1. a-InGaZnO$_{4}$ cooled at a rate of 270 × 10¹² K/s, O atom (neighbours Ga at 1.83 Å (which has 4 O), Ga at 1.86 Å (3 O), Zn at 1.97 Å (4 O); 3.02 Å from the defect) at an O vacancy (charge 0; the missing O was bonded to 1 In, 1 Ga and 1 Zn; nearest metals Zn at 1.3 Å, Ga at 2.0 Å, In at 2.4 Å, Ga at 3.2 Å and Ga at 3.5 Å): LAK with a full core hole on r2SCAN geometries (remark: such values missed their lab check; a learned potential made the glass) change in oxygen K-edge X-ray absorption onset energy from that of the same atom without the defect -0.27 eV, centre-of-gravity shift of the O K-edge absorption spectrum with respect to the same atom in the defect-free cell 0.11 eV
2. the gas-phase dissociation Ag(OH)⁻ → Ag + OH⁻: ωB97M-V//ωB97X-D3(BJ) (remark: not checked against measurements) dissociation energy D_0 1.76 eV
3. TiN (100), bare, reaction RuCp2 → C10H9Ru* + H* (by C-H scission, with the H going to the surface's N; RuCp2 = bis(cyclopentadienyl)ruthenium) at a full inhibitor layer of acetic acid (bound by AcOH → C2H3O2* + ½ H2; 5.6 per nm²), 1.78 nm² cell: r2SCAN+rVV10 H–N distance of the forming or breaking bond in the activated complex 1.12 Å, C–H distance of the forming or breaking bond in the activated complex 2.12 Å, C–Ti distance of the forming or breaking bond in the activated complex 4.22 Å
4. amorphous multicomponent oxide with In, Ga and Zn cations in a mole ratio of 2:1:1, In atom (neighbours O at 2.13, 2.20, 2.22, 2.33 and 2.34 Å; H at 1.75 Å; nearest metal Zn at 3.03 Å; 1.75 Å from the defect) at interstitial H (charge -1; as H on metal; nearest metals In at 1.8 Å, Ga at 2.6 Å, Zn at 2.7 Å, Zn at 2.7 Å and In at 2.7 Å): r2SCAN (remark: not checked against measurements; a learned potential made the glass; usually not the lowest form at this charge; includes a lasting rearrangement of the glass; without the cell's charged background, about 0.2 eV higher per unit of positive charge; with the core hole its sign may differ) initial-state indium 1s core-electron binding energy minus its mean value in the film without defects -0.05 eV, In 1s binding energy shift without final-state effects, relative to the same atom in the absence of the defect -0.34 eV
5. the reaction Ta(N(CH3)2)* → Ta(CH3NCH2)* + H* on N-terminated ε-TaN(10-11): RPBE//rev-vdW-DF2 (remark: this method puts whole depositions too far uphill) reaction energy with each species adsorbed separately -0.75 eV
6. Si–N scission reaction between F⁻ and a water-solvated silicon nitride cluster (SiF$_{3}$-NHSiH$_{3}$), no further explicit waters, etchant at 1 mol/L, associative path: DLPNO-CCSD(T)/CBS//B3LYP-D4 plus ωB97M-V/SMD solvation (remark: this method missed its lab check; no saddle was found, so a constrained structure stands in for it; with so few waters the separated reactants lie too high, so the etchant seems too reactive) ΔG$_{TS2}$ relative to the free reactants (Si-N breaking, T = 25 °C) 94.1 kJ/mol
7. oxygen vacancy near the a-Al$_{2}$O$_{3}$/a-InGaZnO$_{4}$ interface, 0.7 Å into the amorphous InGaZnO4 from interface 2, total charge +1, reaction: H in the O vacancy → the vacancy + H on a nearby anion: HISS + transition-state theory with a kT/h prefactor (remark: one path at one site in one model; may include a change elsewhere in the stack; not checked against measurements) common logarithm of the forward rate coefficient in s⁻¹, with zero-point correction, at 125 °C -12.7, common logarithm of the forward rate coefficient in s⁻¹, with zero-point correction, at 400 °C -2.0, log10 k_−1 (k_−1 in s⁻¹, reverse step, ZPE-corrected) at 125 °C 1.7, log10 k_−1 (k_−1 in s⁻¹, reverse step, ZPE-corrected) at 400 °C 6.5
8. alpha-quartz SiO2 in P3221, N on O's site next to P on Si's site, charge 0, C1 symmetry: r2SCAN P-N bond distance at the defect site 1.517 Å, total spin magnetic moment 0 Bohr magnetons
9. one Rh atom on defect-free freestanding single-layer GaS: r2SCAN+rVV10 (remark: not checked against measurements; may not be converged; a trap on the path costs more to leave) activation energy for penetration of the sheet from the site where it lands 0.20 eV
10. pristine Cu(111), reaction [C5H9O2]* + Hf(NMe2)4 → NMe2* + [C5H9O2]Hf(NMe2)3* (Hf(NMe2)4 = tetrakis(dimethylamido)hafnium) at a full inhibitor layer of pivalic acid (bound by tBuCOOH → C5H9O2* + ½ H2; 3.4 per nm²), less one molecule per cell,, 1.48 nm² cell, gas at 10 Pa: transition-state theory on optB88-vdW//r2SCAN+rVV10 (remark: not checked against measurements; a product has no bond to the surface, and might desorb; an unconfirmed saddle; the product can fall back, so it assumes a further step that takes 1 s; with estimated vibrations) lg(r$_{net}$ / s⁻¹) per site, competing pathways excluded, T = 150 °C -6.2, lg(r$_{net}$ / s⁻¹) per site, competing pathways excluded, T = 250 °C -6.1, lg(r$_{net}$ / s⁻¹) per site, competing pathways excluded, T = 350 °C -6.3
11. gallium nitride, B$_{Ga}$–V$_{Ga}$ complex, charge 0, spin 3/2, about C1 symmetry, nucleus: Ga with 4 N at 1.92 to 1.99 Å, 3.62 Å from the atom with the most spin: HSE06 (remark: the isotropic part lacks core polarization) smallest-magnitude principal value of the ⁶⁹Ga hyperfine tensor -34.2 MHz, ⁶⁹Ga principal hyperfine coupling constant (second largest in magnitude) -34.8 MHz, largest-magnitude principal value of the ⁶⁹Ga hyperfine tensor -35.3 MHz
12. monoclinic (P21/c) ZrO2 with Se on 1.56% of the anion sites, stress-free, Zr32O63Se cell: HSE06 direction-averaged clamped-strain static permittivity 20.4, minimum principal static dielectric constant (clamped, constant strain) 16.9, intermediate principal value of the clamped static dielectric tensor 21.1, largest principal static relative permittivity ε^S 23.1
13. Al-terminated D023 Al3Zr(001) with a flat, clean surface, cut with its top layer 2.14 Å above the next (Al/Zr) layer, primitive surface cell: r2SCAN (remark: not checked against measurements) fraction of electron reflection that is interband 0.00
14. pseudomorphic monolayer of Au on Ru(0001): r2SCAN+rVV10 (remark: the added element's arrangement is assumed) work function Φ 5.12 eV
15. alpha-Si3N4 in P31c, B on Si's site, on the 6c site with 4 N neighbours at a mean 1.73 Å: DD-RSH-CAM (remark: this method missed its lab check on levels) ZPL position for electron capture by a center of charge 0 5.64 eV, Franck–Condon shift for electron capture at charge 0 1.02 eV, mean phonon energy of the q → q − 1 electron-capture transition with q = 0 94 meV, Huang–Rhys factor S (lower bound, electron capture, q = 0) 10.9, classical barrier for nonradiative electron capture in the 0 charge state 5.19 eV, luminescence band maximum for radiative capture of an electron by the defect with charge 0 4.61 eV
16. gas-phase bond fission of BiF$_{3}$ yielding BiF$_{2}$ + F: r2SCAN-D4//ωB97X-D3(BJ) (remark: not checked against measurements) BDE(0 K) 4.45 eV
17. WCl6 adsorbed on bare monoclinic ZrO2(-111), coverage 0.75 per nm², intact: RPBE-D3//r2SCAN+rVV10 (remark: not checked against measurements; at best metastable, as a reacted form is lower in r2SCAN+rVV10; a bond of the surface opens) adsorbate binding energy E$_{b}$ (more negative = stronger binding) -1.06 eV
18. amorphous Ga-Zn oxide (Ga:Zn = 5:1), O atom (bonded to 3 Ga and 1 Zn at 1.87 to 2.18 Å), defect-free, quenched sample 1: HSE06 on r2SCAN geometries (remark: such values missed their lab check; a learned potential made the glass) oxygen-17 quadrupolar coupling C_Q 2.73 MHz
19. silicon, As$_{Si}$–S$_{Si}$ complex, charge +1, atom: As with 3 Si at 2.37 Å, part of the defect: PBEsol ΔSCF on r2SCAN geometries (remark: such values missed their lab check; one k-point can split like atoms by about 0.3 eV) As 3d XPS chemical shift vs. As on the Si site (q = +1) -1.03 eV
20. gas-phase EI fragmentation pathway LaBr$_{2}$ + e⁻ → LaBr + Br⁺ + 2e⁻: r2SCAN-D4//ωB97X-D3(BJ) (remark: not checked against measurements; a ground state's spin is unsure) reaction threshold energy from thermochemistry at 0 K 16.41 eV
21. gaseous Y(NEtMe)3: PBE0-D3(BJ) distance from the central Y to the ligand N atom 2.161 Å, partial charge on the central Y from IAO population analysis 1.20 e, Bader partial charge on the Y centre 2.07 e
22. amorphous multicomponent oxide with In, Ga and Zn cations in a mole ratio of 3:1:1, O atom (neighbours Ga at 1.89 Å (which has 4 O), Zn at 1.91 Å (5 O), In at 2.11 Å (5 O), In at 2.29 Å (5 O)), defect-free, quenched sample 4: HSE06 ΔSCF on r2SCAN geometries (remark: not checked against measurements; a learned potential made the glass) O 1s XPS binding energy shift vs. the mean over O atoms in the defect-free film 0.56 eV
23. ligand exchange [Bi(H$_{2}$O)$_{8}$]³⁺ + Cl⁻ → [BiCl(H$_{2}$O)$_{7}$]²⁺ + H$_{2}$O in water: r2SCAN-D4/SMD//B3LYP-D4 with no outer waters (remark: the same calculation in ωB97M-V/SMD missed its lab check; the method's mean absolute error on like measurements is 8.8 log units) log10 of the stability constant at 25 °C 12.7
24. gaseous Ni(PF3)2, name: bis(trifluorophosphine)nickel: ωB97X-D3(BJ) distance from central Ni to ligand P 2.052 Å, ∠P–Ni–P 128 degrees